{"formula": "polar o-ZrO2 with 6.25% of the cations replaced by Ga and 1.56% of the O sites left vacant as compensation", "case": "film orientation (001), biaxial strain -3%, alloy model: one Zr30Ga2O63 SQS, domain state: single, tensor axes: 1 = long axis, 3 = P direction from the fluorite reference", "xc": "r2SCAN", "remark": "not checked against measurements; functionals disagree widely", "effective piezoelectric coefficient d33,f of a clamped film along the film normal [pm/V]": 0.33}
{"formula": "polar o-Hf0.5Zr0.5O2 with 6.25% of the cations replaced by Lu and 1.56% of the O sites left vacant as compensation", "case": "film orientation (111), biaxial strain 0%, alloy model: one Hf15Zr15Lu2O63 SQS, domain state: single, tensor axes: 1 = long axis, 3 = P direction from the fluorite reference", "xc": "LDA", "remark": "not checked against measurements", "effective piezoelectric coefficient d33,f of a clamped film along the film normal [pm/V]": -1.33}